DFT results

Crystal, System, Functional, Remark, "E_seg,FS (substitutional site in bulk RuAl, solute on the RuAl fracture surface, negative if favourable) [eV]"
P on the Ru site at the coincidence interface between RuAl(110) and N-terminated TiN(111), "one solute atom per 1.64 nm², matched at 13:21 surface cells, rotated by 11.3°, TiN strained by 1.7% and -1.2%", r2SCAN, "not checked against measurements; an idealized interface, with no sites tried inside the TiN; the host has moments that may be an artifact", -1.97